Calculated properties

| Crystal | Case | Method | Remark | Core-level Si 2p binding-energy shift (relative to the mean line inside the Si) [eV] | Initial-state part of the Si 2p shift (relative to the mean line inside the Si) [eV] | Final-state (screening) part of the Si 2p shift (relative to the mean line inside the Si) [eV] |
|---|---|---|---|---|---|---|
| SiO₂/Si(110) stack (structure 2) | Si atom (bonded to 4 O at 1.61 to 1.63 Å; 4.4 Å into the amorphous SiO2 from the interface) in a stack | PBEsol ΔSCF on HSE06 geometries | atoms' shifts narrowly missed their lab check; one small model of the interface; the frozen core made Si's shifts 12% too large in test molecules; includes this model's interface dipole | 3.90 | 1.60 | 2.30 |